Simulation summary

Compound, System, Method, Remark, Result
the gas-phase dissociative electron attachment e⁻ + PbF3 → PbF2⁻ + F, -, PBE0-D3(BJ)//ωB97X-D3(BJ), not checked against measurements, thermochemical threshold E_th(0 K) 0.18 eV
freestanding (100)-oriented rutile SnO2 (P42/mnm) film 4 cation layers thick, uncovered surfaces, one-shot HSE06 on r2SCAN+rVV10 orbitals and geometries, not checked against measurements, surface energy σ (mean of both faces) 1.3 J/m2; energy above the bulk P42/mnm rutile phase 637.1 meV per cation
clean Pt(111) surface, "reaction Ru(chd)(CO)3 → Ru(chd)(CO)2* + CO* (Ru(chd)(CO)3 = tricarbonyl(1,3-cyclohexadiene)ruthenium), supercell area of 1.07 nm²", r2SCAN+rVV10, this method missed its lab check on barriers; a lower path may exist; its electronic state is in doubt, TS energy relative to separated reactants -3.30 eV
bare Rh(111), "N atom (in N2; bonded to N) of reacted N2O (split into N2 (on Rh) and O (on Rh)), coverage 1.01 per nm²", RPBE ΔSCF on r2SCAN+rVV10 geometries, not checked against measurements; other products may be lower, "core-level N 1s binding-energy shift (relative to N bonded to N and O in gaseous N2O, after adding the adsorbate-free surface's work function) -8.39 eV"
amorphous indium-gallium oxide (1:2 In:Ga), "In atom (bonded to 5 O at 2.02 to 2.18 Å), defect-free, melt-quenched sample 1", r2SCAN with semicore states, "such values missed their lab check, which had only other elements; a learned potential made the glass", ¹¹⁵In NMR quadrupolar coupling parameter C_Q 186 MHz
aluminium, Li_Al defect, GGA-PBEsol, this method missed its lab check, relaxation volume ΔV_rel -0.9 Å^3; strain derivative of the formation energy under tensile biaxial strain in the (111) plane 5 meV/%; strain derivative of the defect formation energy under uniaxial tension along [100] 1 meV/%
conversion of Ti(CH3C(CH2)CH3)(CH3)Cl2* to Ti(CH3)Cl2* plus CH3C(CH2)CH3* on the Al3Ti(110) slab terminated by aluminum, -, harmonic transition-state theory on rev-vdW-DF2, this method missed its lab check on barriers; the saddle is mainly another motion than the bond's breaking, "200 °C forward rate constant, log10(k/s⁻¹) 4.7; 300 °C forward rate constant, log10(k/s⁻¹) 6.1; 400 °C forward rate constant, log10(k/s⁻¹) 7.1; log₁₀(k_−1/s⁻¹), reverse step, per site with θ = 1 for each reacting adsorbate, T = 300 °C 5.1"
FeB-type YNi, r2SCAN-optimized geometry with lattice parameters b < c < a, HSE, -, Fermi velocity averaged over the Fermi surface 4.91 ×10⁵ m/s
reaction WO2Cl2(g) + Si2H6(g) → WO2(SiH3)Cl(g) + SiH3Cl(g), -, ωB97M-V//ωB97X-D3(BJ), not checked against measurements, ΔH of reaction at 298 K 20.2 kJ/mol; free enthalpy of reaction Δ_rG at 100 °C and 1 bar 15.4 kJ/mol; free enthalpy of reaction Δ_rG at 200 °C and 1 bar 14.5 kJ/mol; free enthalpy of reaction Δ_rG at 300 °C and 1 bar 13.7 kJ/mol; free enthalpy of reaction Δ_rG at 400 °C and 1 bar 13.0 kJ/mol
"amorphous multicomponent oxide with In, Ga and Zn cations in a mole ratio of 2:1:1", "Zn atom (bonded to 3 O at 1.83 to 1.92 Å), defect-free, melt-quenched sample 1", HSE06 on r2SCAN geometries, such values missed their lab check; a learned potential made the glass, ⁶⁷Zn quadrupole coupling constant (C_Q) 58.1 MHz
polar orthorhombic (Pca21) Hf0.5Zr0.5O2, "(111) film at +2% biaxial strain, one quasi-random Hf16Zr16O64 cell", r2SCAN+rVV10, -, mean net Bader charge of Hf 2.73 e; mean net Bader charge of Zr 2.69 e; mean net Bader charge of O -1.36 e
wurtzite AlN co-doped with Zn (16.7% of cation sites) and Hf (16.7% of cation sites), "(0001) film, in-plane biaxial strain 0%, a single quasi-random Al32Zn8Hf8N48 configuration", r2SCAN+rVV10, this method missed its lab check, kt2 (electromechanical coupling) 12.8 %